Cs2RuF6 in P-3m1 was studied in PBEsol (remark: without LO-TO splitting), where its highest zone-center phonon frequency equals 574 cm⁻¹. Within sX-LDA, ordered Sn0.5Si2.5C in No. 25 is found to have a density of states within about 0.2 eV of the Fermi level of 0.235 states/eV per atom. TiCo4Al3 in I4/mmm (at 12 GPa) was studied in r2SCAN, where its lattice constant a equals 3.966 Å, its lattice constant c equals 11.27 Å, its density equals 6.827 g/cm³, its mean distance to the nearest neighbour equals 2.419 Å, its shortest distance from Co to its first shell of neighbours equals 2.412 Å and its longest distance from Co to its first shell of neighbours equals 2.442 Å. Within HSE06+D3, ordered BCl1.5I1.5 in No. 174 (at 1.5 GPa) is found to have a computed band gap of 3.44 eV. Within r2SCAN, LaGa2 intermetallic in No. 191 (+1% uniaxial strain along [1-100]) (remark: without LO-TO splitting) is found to have a highest zone-center phonon frequency of 243 cm⁻¹. Within r2SCAN, SnPbGe4Si10 in No. 38 is found to have a volume of 22.5 Å³ per atom. CdAuF5 (cadmium gold fluoride) in No. 2 (-2.25% biaxial strain in the (001) plane) was studied in CAM-B3LYP, where its computed band gap equals 7.53 eV. Within LDA, C7H5P in No. 7 is found to have a mean electron effective mass of 2.44 electron masses. ZrPt2Ni intermetallic in No. 139 was studied in BEEF-vdW, where its computed band gap equals 0.00 eV. Within HSE06+D3(BJ), ordered HfS0.8Se1.2 in No. 12 is found to have a computed smallest direct gap of 1.472 eV. C5FeO5 in No. 15 was studied in LDA+U, where its computed smallest direct gap equals 3.408 eV. PtCu2Al3 intermetallic in No. 164 was studied in vdW-DF-C09 (remark: doubtful: it includes the strain energy of another functional's geometry), where its formation energy equals -0.48 eV per atom. Within r2SCAN, CsCaP (cesium calcium phosphide) in No. 129 is found to have a shear modulus (Hill average) of 12.73 GPa, a Young's modulus (Hill average) of 32.44 GPa, an elastic constant C11 of 51.00 GPa, an elastic constant C12 of 8.42 GPa and an elastic constant C13 of 15.45 GPa. ZrSi4C5 in P3m1 was studied in GW (G0W0 from r2SCAN), where its computed smallest direct gap equals 1.564 eV. Lu3Sb2Te in P63/mmc was studied in r2SCAN, where its volume equals 28.1 Å³ per atom. FeSi-type manganese silicide was studied in LDA (VWN), where its computed band gap equals 0.00 eV. In the lab, it shows a band gap of 0 eV (a metal, no gap). Within r2SCAN, NdMgPO in No. 166 is found to have a largest spin moment on one atom of 2.675 μB. Within r2SCAN+rVV10, H4MnAs3NS6 in No. 146 (+2.25% biaxial strain in the (0001) plane) is found to have a net magnetic moment of 0.33 μB per atom. Within HSE06, MgHfTiO5 (magnesium hafnium titanium oxide) in No. 36 is found to have a computed band gap of 4.93 eV. SrCr2O5 (strontium chromium oxide) in No. 11 was studied in r2SCAN (remark: doubtful), where its hole mass (harmonic mean over directions) equals 1.690 m_e. Mn2Co3 intermetallic in No. 166 was studied in r2SCAN, where its density equals 7.963 g/cm³, its mean distance to the nearest neighbour equals 2.428 Å, its lattice constant a equals 4.064 Å, its lattice constant c equals 12.54 Å and its mean distance from the Mn site to its 8 nearest neighbours equals 2.533 Å. Within MACE-MPA-0 (machine-learned potential), TiIr4In3 intermetallic in No. 139 is found to have a lowest optical phonon at the zone centre (negative if imaginary) of 61.67 cm⁻¹. TaCu in Pm-3m was studied in r2SCAN, where its volume equals 14.9 Å³ per atom. Ca8Mg5Zn in Cmmm was studied in LDA, where its density of states within about 0.4 eV of the Fermi level equals 0.797 states/eV per atom.